Calculated properties

formula	symmetry	case	functional	remark	result
α-quartz silica	P3_221	Li at an interstitial site paired with Si-site Mg (Li(i)–Mg(Si)), total magnetization (μB): 2 for q = +1, 1 for q = 0	hybrid DFT (HSE06)	the spin is unsure; such values missed their lab check	relaxation energy (charge +1, from the geometry of charge 0) 1.13 eV; Huang Rhys factor (charge +1, from the geometry of charge 0) 22; effective phonon energy (charge +1, along the +1/0 configuration coordinate) 41 meV; relaxation energy (charge 0, from the geometry of charge +1) 1.12 eV; Huang Rhys factor (charge 0, from the geometry of charge +1) 19; effective phonon energy (charge 0, along the +1/0 configuration coordinate) 49 meV
the gas-phase protolysis Co(acac)2 + HI → Co(acac)I + Hacac	-	Hacac: acetylacetone (enol), acac: acetylacetonate	PW6B95-D3(BJ)//ωB97X-D3(BJ)	the same calculation in ωB97M-V missed its lab check on transition metals' reaction enthalpies	reaction enthalpy at 298 K 17.3 kJ/mol
hexagonal tungsten carbide (WC)	P-6m2	free-standing 0.71 nm thick (0001) film, thickness 5 atomic layers, two W-terminated surfaces, plus an ordered top-side Cl adlayer, areal density 6.8 at./nm², T = 300 K, I ∥ [11-20]	PBEsol + non-self-consistent spin-orbit coupling on rescaled r2SCAN geometries	not checked against measurements; the adsorbed atoms are so close that they probably repel and overlap	ballistic conductance per width (Fermi level shifted by -0.2 eV) 4.82 G₀/nm; ballistic conductance per width (Fermi level shifted by -0.1 eV) 5.09 G₀/nm; ballistic conductance per width (Fermi level shifted by +0.1 eV) 5.09 G₀/nm; ballistic conductance per width (Fermi level shifted by +0.2 eV) 5.44 G₀/nm
cubic ruthenium (Ru)	Fm-3m	constant hydrostatic P = 4 GPa, tension ∥ [111], other σij relaxed, σ and ε referenced to the state under P alone	DFT (r2SCAN)	past the first instability in r2SCAN	stiffness of the softest long-wavelength acoustic wave (at 5% tensile strain) 99.1 GPa; stiffness of the softest long-wavelength acoustic wave (at 10% tensile strain) 61.8 GPa; stiffness of the softest long-wavelength acoustic wave (at 15% tensile strain) 47.1 GPa
a-In-Ga-O (cation ratio In:Ga = 3:1)	-	O atom (bonded to 4 In; to 3 In and 1 Ga without the defect; 3.07 Å from the defect) at an O vacancy with one H 2.3 Å away (charge -1; as H on metal; the missing O was bonded to 4 In; the metals nearest to the vacant site are Ga at 1.6 Å, In at 2.2 Å, In at 2.3 Å, In at 2.6 Å and In at 3.7 Å)	LAK on r2SCAN geometries	such values missed their lab check; a learned potential made the glass; it may ionize in a larger cell; metals trap two of the electrons, and in HSE06 such forms are almost never as stable as charge +1; the sign means little, as η is near 1	quadrupole coupling C_Q of ¹⁷O 2.82 MHz
vacuum-separated ZrO2 (-111) slab containing 6 cation layers and constructed from the monoclinic structure (space group P21/c)	-	unpassivated, 1 Nb_Zr and 1 N_O per 44 Å² cell, sited in the outermost cation layer	one-shot HSE06 on r2SCAN+rVV10 orbitals and geometries	not checked against measurements	solution energy (taking up monoclinic NbON and giving off monoclinic ZrO2) 0.084 eV per Nb
a-In-Ga-O (cation ratio In:Ga = 1:2)	-	Ga atom (bonded to 5 O at 1.91 to 2.13 Å), defect-free quenched configuration #7	r2SCAN with semicore states	such values missed their lab check; a learned potential made the glass; the sign means little, as η is near 1	quadrupole coupling C_Q of ⁷¹Ga 17.4 MHz
CHCHCCHCHCHCO(a) → CHCHCCHCHCHC(a) + O(a) on the Rh(100) facet	-	-	r2SCAN+rVV10//rev-vdW-DF2	not checked against measurements	reaction energy (each species adsorbed separately) 0.28 eV
H-saturated Si(111) (one H per top Si) after 7.8 nm⁻² of exchange, Cl replacing H	-	one impact of a neutral 50 eV Ar atom, θi = 0°, b = 1.72 Å from Cl at +2.1 Å and 1.72 Å from Si at 0 Å relative to the top, T_slab = 0 K, depth positive below the host's top atom and negative above	r2SCAN molecular dynamics	one trajectory, not a mean	gain in potential energy (at 27.2 fs) 5.35 eV; gain in potential energy (at 31.9 fs) 5.94 eV; gain in potential energy (at 61.5 fs) 26.71 eV; gain in potential energy (at 161.5 fs) 29.80 eV; gain in potential energy (at 368.5 fs) 22.67 eV; gain in potential energy (at 614.5 fs) 18.72 eV
reaction HCOOH* → CHOH* + O* on Ir(211) precovered with 1.6 hfac per nm²	-	1.82 nm² cell, hfac: hexafluoroacetylacetonate	RPBE//rev-vdW-DF2	any barrier to entering the layer is left out	energy of the transition state relative to the gas-phase reactant 0.37 eV
TiN(111), with a full layer of NH in the places of the next N	-	surface Ti atom (bonded to 5 N, and to O of the adsorbate; 1.1 Å below the adsorbate-free surface's top heavy atom; one of 3 alike) beside reacted CO2 (turned into CHNO2 (with NH from the slab, on Ti)), coverage 1.08 per nm²	RPBE ΔSCF on r2SCAN+rVV10 geometries	its lab check passed, but had no case like this; an idealized termination; its calibration, in a metal, may not carry over; other products may be lower	core-level Ti 2p3/2 binding energy (from the Fermi level, calibrated to one measured line) 454.84 eV
amorphous oxide with a metal composition of In:Ga:Zn = 2:3:1	-	O atom (neighbours Ga at 1.82 Å (which has 4 O), Ga at 1.82 Å (4 O), Zn at 2.15 Å (5 O); 2.85 Å from the defect) at interstitial H (charge -1; as H on metal; nearest metals In at 1.8 Å, In at 2.1 Å, Ga at 2.7 Å, Ga at 2.8 Å and In at 3.2 Å)	DFT (r2SCAN)	such values missed their lab check; a learned potential made the glass; the structure isn't a minimum in HSE06; usually not the lowest form at this charge; includes a lasting rearrangement of the glass	quadrupole coupling C_Q of ¹⁷O 5.25 MHz; field-gradient asymmetry η 0.49
pristine surface of amorphous InGaZnO4	-	Co atom (bonded to 5 C and Co; one of 2 alike) of intact adsorbed dicobalt hexacarbonyl tert-butylacetylene, at a coverage of 0.86/nm²	r2SCAN ΔSCF on r2SCAN+rVV10 geometries	not checked against measurements; one small patch, and a learned potential made the glass; less sure for a transition metal in a compound	core-level Co 2p3/2 binding-energy shift (relative to Co bonded to 5 C and Co in gaseous CCTBA) -0.10 eV
bare β-Si3N4(0001)	-	C atom (bonded to 2 F and 2 C; C-F 1.33 Å, C-C 1.57 to 1.58 Å; one of 3 alike) of intact adsorbed octafluorocyclobutane, coverage 0.67 per nm²	r2SCAN ΔSCF on r2SCAN+rVV10 geometries	not checked against measurements; the surface is metastable, as it has a lower form; at best metastable, as a reacted form is lower; less sure, as electrons probably drifted into a level that the hole pulls down	core-level C 1s binding-energy shift (relative to C bonded to 2 F and 2 C in gaseous C4F8) -0.22 eV; final-state (screening) part of the C 1s shift (relative to C bonded to 2 F and 2 C in gaseous C4F8) -1.08 eV
alpha-quartz GeO2	P3121	F on O's site next to Si on Ge's site, charge 0, spin 1/2, about C1 symmetry, nucleus: Si with 1 F at 1.60 Å and 3 O at 1.60 to 1.62 Å, part of the defect, 3.58 Å from the atom with the most spin	PBEsol on HSE06 geometries	this charge is never the stable one; the isotropic part lacks core polarization	isotropic ²⁹Si hyperfine coupling a -6.39 MHz; axial ²⁹Si hyperfine coupling b (A∥ = a + 2b) -0.37 MHz
gas-phase ligand exchange Sc(Me-amd)Cp2 + SiH2Cl2 → ScCp2Cl + SiH2ClN(C(CH3)(NCH3))(CH3)	-	Me-amd: N,N'-dimethylacetamidinate	ωB97M-V//ωB97X-D3(BJ)	-	Eckart tunneling factor at the highest transition state (100 °C) 1; Eckart tunneling factor at the highest transition state (200 °C) 1; Eckart tunneling factor at the highest transition state (300 °C) 1; Eckart tunneling factor at the highest transition state (400 °C) 1
amorphous In-Zn oxide (In:Zn = 2:1)	-	O atom (bonded to 3 In and 1 Zn; 2.81 Å from the defect) at an O vacancy (charge +2; the missing O was bonded to 2 In and 2 Zn; nearest metals Zn at 2.0 Å, In at 2.2 Å, Zn at 2.3 Å, In at 2.4 Å and In at 3.6 Å)	LAK on r2SCAN geometries	such values missed their lab check; a learned potential made the glass; includes a lasting rearrangement of the glass	quadrupole coupling C_Q of ¹⁷O 3.09 MHz
amorphous oxide with a metal composition of In:Ga:Zn = 3:1:1	-	Ga atom (bonded to 5 O; 3.18 Å from the defect) at an O vacancy holding one H (charge +1; as H on metal; the missing O was bonded to 3 In and 1 Zn; nearest metals In at 2.1 Å, In at 2.2 Å, Zn at 2.2 Å, In at 2.4 Å and Ga at 2.9 Å)	DFT (r2SCAN)	such values missed their lab check; a learned potential made the glass	quadrupole coupling C_Q of ⁷¹Ga 10.5 MHz; field-gradient asymmetry η 0.78
gaseous SiFBr2I	-	name: dibromofluoroiodosilane	binary-encounter-Bethe (BEB) theory on Hartree-Fock orbitals with an ωB97M-V threshold	this method missed its lab check	peak total electron-impact ionization cross section 15.3 Å²
interstitial O near the interface of orthorhombic Hf0.5Zr0.5O2(100) on amorphous SiO2	-	0.2 Å into the orthorhombic Hf0.5Zr0.5O2 from interface 1, bonded to 1 Hf + 2 Zr at charge +1, bonded to 1 Hf + 2 Zr at charge -2	TASK	one site in one model; a metastable level in HSE06; the defect moves or rebonds away from this site; the same calculation in HSE06 missed its lab check	transition level above valence band of orthorhombic Hf0.5Zr0.5O2 (0/-1) 1.75 eV; transition level above valence band of orthorhombic Hf0.5Zr0.5O2 (-1/-2) 0.34 eV
transition state for diffusion of S into the Si-terminated C54-TiSi2(111) surface	-	axes a < b < c, 1.5 S atoms/nm², between its most stable site on the surface and that up to 2.15 Å deep	rev-vdW-DF2	the clean surface is partly reconstructed; the saddle leads to a state with a displaced host atom	largest displacement of a host atom 2.11 Å; strain energy of the host lattice 4.07 eV
F loss from adsorbed RhF6 to give RhF5* and F* on the Al/Rh termination of RhAl(110) after preadsorption of 3.0 CH3CH(CH2)CH3/nm²	-	surface cell area 1.01 nm²	RPBE//rev-vdW-DF2	further bonds break past the saddle	energy of the transition state relative to the gas-phase reactant -5.62 eV
amorphous In-Ga-Zn oxide (In:Ga:Zn = 1:3:2)	-	O atom (neighbours Ga at 1.84 Å (which has 4 O), Zn at 1.93 Å (4 O), In at 2.15 Å (5 O)), defect-free, quenched sample 6, 1 eV broadening, energy scale calibrated to ZnO's measured peak	LAK with a full core hole on r2SCAN geometries	such values missed their lab check; a learned potential made the glass	onset of the O K-edge absorption (where the cross-section reaches 0.25 Mb) 531.79 eV; centroid of the O K-edge absorption (over 528 to 548 eV) 538.45 eV; peak energy of the O K-edge absorption (1st of 3 peaks) 533.8 eV; peak energy of the O K-edge absorption (2nd of 3 peaks) 541.1 eV; peak energy of the O K-edge absorption (3rd of 3 peaks) 545.7 eV
Al:CdSe in the wurtzite (P6₃mc) structure at [Al] = 4.9×10²⁰ cm⁻³, i.e. 2.78% of the Cd sites	-	ordered neutral dopants, r2SCAN+rVV10 lattice parameters of the pristine host, spin-orbit coupling neglected	TASK on r2SCAN geometries	not checked against measurements	Fermi level above the conduction band edge (undoped host with as many electrons in rigid bands) 0.955 eV; density of states at the Fermi level (undoped host with as many electrons in rigid bands) 1.1e+21 per eV per cm³
aqueous cleavage of the Si-O bond of Si(OH)-O at a corner of the cube Si8O12, whose other corners bear H (a cluster model of SiO2) by water (helped by H3PO4)	-	3 additional explicit water molecules, 1 M etchant, associative mechanism	ωB97M-V/SMD//B3LYP-D4	this method missed its lab check; the change with temperature is unreliable	Gibbs energy barrier at 80 °C (largest rise from the reactants or any minimum reached first) 108.4 kJ/mol; log10 of the Eyring rate per bond in s⁻¹ (80 °C, 1 mol/L of etchant) -3.2; Gibbs energy barrier at 160 °C (largest rise from the reactants or any minimum reached first) 126.5 kJ/mol; log10 of the Eyring rate per bond in s⁻¹ (160 °C, 1 mol/L of etchant) -2.3
substitutional Rh impurity at a lattice site 1.2 Å beneath the (110) surface of Cu	-	-	rev-vdW-DF2	-	height of Rh above the clean surface's top atoms -1.12 Å; displacement of Rh from the lattice site 0.04 Å; distance from Rh to the nearest Cu 2.53 Å; Bader charge of Rh -0.37 e; largest displacement of a host atom 0.06 Å
the aqueous cleavage of the Si-N bond of Si(NH2)2F-NHSiH3 (a cluster model of silicon nitride) by HCl	-	3 further explicit waters, etchant at 1 mol/L, its parts already together, associative path	B3LYP-D4/C-PCM	this method missed its lab check; probably overstates the barrier, as another protonated group would leave first; another of the molecules may react from a side branch more easily; ωB97M-V's Si-N barriers are far below those from measured etch rates	Gibbs energy rise at 25 °C (between the two points that set ωB97M-V's barrier) 76.1 kJ/mol
hafnon (hafnium silicate)	-	Si-on-Hf antisite paired with Si-site B (Si(Hf)–B(Si)), lowest-energy configuration for each charge state	hybrid DFT (HSE06)	the supercell may bias an open shell's anisotropy; not checked against measurements	change in formation energy at a hydrostatic volume change of -1.5% (charge -2, Fermi level at the valence band top) -78 meV; change in formation energy at a hydrostatic volume change of +1.5% (charge -2, Fermi level at the valence band top) 25 meV; change in formation energy at -2% biaxial strain in the (001) plane (charge -2, Fermi level at the valence band top) -264 meV; change in formation energy at +2% biaxial strain in the (001) plane (charge -2, Fermi level at the valence band top) -42 meV; change in formation energy at -1% strain under uniaxial stress along [100] in the most favourable orientation (charge -2, Fermi level at the valence band top) -94 meV; change in formation energy at +1% strain under uniaxial stress along [100] in the most favourable orientation (charge -2, Fermi level at the valence band top) -34 meV
O-vacancy defect near the Al2O3–4H-SiC(0001) interface	-	3.4 Å into the amorphous Al2O3 from interface 1, the Si face, (0001), of 4H-SiC against Al2O3, total charge +1, reaction: H in the O vacancy → the vacancy + H on a nearby anion	hybrid DFT (HSE06)	one path at one site in one model; may include a change elsewhere in the stack; the products have a lower arrangement; not checked against measurements	reaction energy (final less initial state) 1.48 eV
HZO (HfZrO4)	Pc	Hf-site W (W(Hf)), polar orthorhombic phase, Hf and Zr in alternate (001) planes, charge -1, spin 3/2, about C1 symmetry, nucleus: O with 1 Hf at 2.03 Å and 2 Zr at 2.03 to 2.14 Å, 2.8 Å from the atom with the most spin	DD-PBE0 on HSE06 geometries	-	isotropic ¹⁷O hyperfine coupling a -9.97 MHz; axial ¹⁷O hyperfine coupling b (A∥ = a + 2b) -0.99 MHz; net spin on the atom (in its Voronoi cell) 0.040 electrons
aqueous [Ce(H2P2O7)(H2O)7]⁺	-	capped square antiprismatic, doublet, ligand bound by 2 phosphoryl O, protonated at phosphoryl O ×2; ligand, in any protonation state: pyrophosphate	ωB97M-V/SMD//B3LYP-D4 with no outer waters	-	HOMO energy -8.965 eV; LUMO energy (may be a diffuse state) 0.308 eV; continuum solvation energy -514.5 kJ/mol; dipole moment (about the center of mass) 26.85 D
otherwise uncovered (10-10) surface of InN	-	reaction CH3* → CH2* + H* (decomposition of an adsorbed fragment; the group's H moves to a surface N atom that is three or more bonds from its site, and its C atom bonds to a surface In atom that is two bonds from its site) at two bonded surface atoms (In-CH3 and N-H), 1.61 nm² surface cell	r2SCAN+rVV10	not checked against measurements	reaction energy 0.17 eV; reaction energy (to the product, at the best site found) -0.75 eV